Simulation summary

Within a mean-field microkinetic model on optB88-vdW//rev-vdW-DF2 (worse than guessing on published processes), MoSi₂ growth on Si-terminated h-MoSi₂(101̄1) by thermal ALD with sequential MoF₆ and SiH₃N(CH₃)₂ pulses (doses: 10 Pa for 2 s then 100 Pa for 10 s, with 5 s purges) (remark: this model missed its lab check; saturation is unsure, as dense layers rebuild the surface; no growth of MoSi2, with solid Mo2N favoured; that may be false, as this functional puts deposition too far uphill; not yet steady; a gap in growth may be false, as a full layer can jam in the model) is found to have a net Mo gain per ALD cycle at a substrate temperature of 400 °C of 0.023 atoms/nm² and a net Si gain per ALD cycle at a substrate temperature of 400 °C of 0.00 atoms/nm².

Mo growth on Mo(111) by thermal ALD with Mo(C5H5)(CO)2(NO) as the precursor and O₂ followed by H₂ as co-reactants (doses: 10 Pa for 2 s then 100 Pa for 10 s then 100 Pa for 10 s, with 5 s purges) was studied in a mean-field microkinetic model on rev-vdW-DF2 (worse than guessing on published processes) (remark: this model missed its lab check; the precursor already loosens a ligand as it lands; the model has no sink for the precursor's carbon, so any that stays limits growth; saturation is unsure, as dense layers rebuild the surface; self-limited growth), where its net Mo gain per ALD cycle at a substrate temperature of 400 °C equals 3.2 atoms/nm².

thermal ALD of Mo₅Si₃ on Si-terminated Mo₅Si₃(110) using MoCl₅, SiCl₄ and H₂ in sequence (doses: 10 Pa for 2 s then 100 Pa for 10 s then 100 Pa for 10 s, with 5 s purges) was studied in a mean-field microkinetic model on rev-vdW-DF2 (worse than guessing on published processes) (remark: this model missed its lab check; saturation is unsure, as dense layers rebuild the surface; no growth of Mo5Si3, with solid MoCl2 favoured; that may be false, as this functional puts deposition too far uphill), where its net Mo gain per ALD cycle at a substrate temperature of 100 °C equals 0.00 atoms/nm², its net Si gain per ALD cycle at a substrate temperature of 100 °C equals 0.00 atoms/nm², its net Mo gain per ALD cycle at a substrate temperature of 200 °C equals 0.00 atoms/nm² and its net Si gain per ALD cycle at a substrate temperature of 200 °C equals -0.0060 atoms/nm².